## BaHg (Pm-3m, cubic)
isotropic Eliashberg theory in PBEsol, with spin-orbit coupling results
superconducting transition temperature from isotropic Eliashberg theory including spin-orbit coupling: 0.2 K